compound & symmetry & functional & remark & formation energy referenced to the R$\bar{3}$m phases of La$_{2}$Te$_{2}$S and La$_{2}$Se$_{2}$S [meV atom⁻¹] \\
\hline
La2TeSeS & P2/m & LDA & doubtful: it includes the strain energy of another functional's geometry & 2.151 \\